Q: What does DFT-r2SCAN give for Co5Nb3B2 [P4/mbm, No. 127]?
A: The first-neighbor distance r(Co–B) is 2.08 Å, the first-neighbor distance r(Nb–Co) is 2.55 Å and the first-neighbor distance r(Nb–B) is 2.57 Å.

Q: What does DFT-r2SCAN give for FeRh6Pt5 [Immm]?
A: The first-neighbor distance r(Rh–Pt) is 2.65 Å, the first-neighbor distance r(Fe–Rh) is 2.67 Å and the shortest Pt–Pt distance is 2.70 Å.